formula, symmetry, method, theoretical density [g/cm³], E_hull (compound itself excluded from the hull) [meV/atom], cohesive energy E_c [eV per atom]
Sr4PbCeO8, No. 10, DFT (r2SCAN), 6.11, 3, 5.42